Q: What does DFT-r2SCAN give for the Si adatom on Si/Ti-terminated FeB-type TiSi(001) (ideal cut, lowest-energy termination) (remark: this method missed its lab check on pure metals' adatoms; this ideal face wouldn't be stable in equilibrium)?
A: The barrier height for migration along the [010] direction is 1.12 eV and the migration barrier across [010] is 1.71 eV.

Q: What does DFT-r2SCAN give for diffusion of the Al vacancy in bulk corundum Al2O3 (charge state -3) (remark: not checked against measurements; no finite-size charge correction)?
A: The Em is 2.20 eV.

Q: What does optB86b-vdW on r²SCAN geometries give for interstitial Ni diffusion in tetragonal Ta4N3 in #139 (alloy with an ordered atomic arrangement) (remark: not checked against measurements; a lower path may be missing)?
A: The Em in the (001) plane is 4.17 eV, the upper limit on the migration energy for diffusion in all three dimensions is 4.39 eV and the solution energy at the highest saddle point, relative to bulk Ni is 6.34 eV.

Task: estimate the RPBE on r²SCAN geometries result for vacancy-mediated Ag diffusion in tetragonal TiAlN2 in #141 (ordered alloy, substitutional on the N site, paired with a N vacancy) (remark: not checked against measurements; activation energies built on it missed their lab check).
Answer: Em in the (001) plane 3.18 eV, upper limit on the migration energy for diffusion in all three dimensions 3.53 eV and E_saddle,max (solute hops) − E_min (solute–vacancy pair) 1.59 eV

Q: What does RPBE on r²SCAN geometries give for vacancy-mediated W diffusion in cubic Nb in #229 (substitutional on the Nb site, paired with V_Nb) (remark: not checked against measurements)?
A: The barrier to long-range 3D migration is 1.35 eV, the E_saddle,max (solute hops) − E_min (solute–vacancy pair) is 1.35 eV and the solute–vacancy binding enthalpy at 0 K (positive when the pair is bound) is 0.08 eV.

Task: estimate the optB86b-vdW on r²SCAN geometries result for Hf migration by the vacancy mechanism in Cu in Fm-3m (on Cu's site, paired with a vacancy of Cu) (remark: not checked against measurements).
Answer: barrier to long-range 3D migration 0.63 eV, E_saddle,max (solute hops) − E_min (solute–vacancy pair) 0.40 eV and solute–vacancy binding enthalpy at 0 K (positive when the pair is bound) 0.19 eV

Q: What does HSE06 on r²SCAN geometries give for Cu migration by the vacancy mechanism in ZrN in Fm-3m (on Zr's site, paired with a vacancy of Zr) (remark: not checked against measurements; a hybrid on so coarse a k-mesh is unreliable in a metal; activation energies built on it missed their lab check)?
A: The barrier to long-range 3D migration is 3.11 eV and the E_saddle,max (solute hops) − E_min (solute–vacancy pair) is 3.11 eV.

Q: What does DFT-PBEsol give for interstitial Li diffusion in bixbyite In2O3 in #206 (path: the lowest for long-range travel, charge +1) (remark: not checked against measurements)?
A: The migration energy is 0.43 eV, the migration volume ΔVm = ∂Em/∂P is -0.4 Å3, the strain derivative of the migration barrier for biaxial strain in the (001) plane (tensile positive), minimum over orientations is -3 meV/%, the strain derivative of the migration barrier for biaxial strain in the (001) plane (tensile positive), maximum over orientations is 11 meV/%, the (∂Em/∂ε)_min over orientations, uniaxial stress along [110], tension positive is -33 meV/% and the highest change in migration barrier per unit tensile strain over all orientations, uniaxial stress along [110] is 40 meV/%.

Q: What does PBEsol on r²SCAN geometries give for interstitial Cu diffusion in tetragonal Ti2CN in #141 (alloy with an ordered atomic arrangement) (remark: not checked against measurements)?
A: The energy barrier for migration parallel to [100] is 1.50 eV, the barrier to long-range 3D migration is 1.63 eV and the solution energy at the highest saddle point, relative to bulk Cu is 8.13 eV.

Q: What does RPBE give for a single silicon adatom on the silicon-terminated (101) face of ThSi2-structured LaSi2 (as-cleaved surface cell kept, top atoms shifted to the lowest minimum found) (remark: the same calculation in r2SCAN missed its lab check on pure metals' adatoms; a lower path may exist)?
A: The barrier height for migration along the [010] direction is 0.45 eV, the activation energy Q for [010] diffusion, formation plus migration, at exact stoichiometry and 300 °C is 0.63 eV, the migration barrier across [010] is 1.05 eV, the activation energy for diffusion perpendicular to [010] (formation + migration), stoichiometric crystal at 300 °C is 1.22 eV and the Em across [010] (from the lowest metastable state on the path) is 0.54 eV.

Task: estimate the DFT-PBEsol result for Al on Ni's site paired with one Ni vacancy in NiAl in Pm-3m (remark: the same calculation in r2SCAN missed its lab check on diffusion in compounds).
Answer: migration energy 2.28 eV and Q (formation plus migration), stoichiometric crystal at 300 °C 5.00 eV

Task: estimate the optB86b-vdW on r²SCAN geometries result for interstitial Mo diffusion in tetragonal Ti2N in #136 (remark: not checked against measurements; a lower, disordered structure isn't counted).
Answer: energy barrier for migration parallel to [001] 0.36 eV, barrier to long-range 3D migration 0.57 eV and solution energy at the highest saddle point, relative to bulk Mo 6.02 eV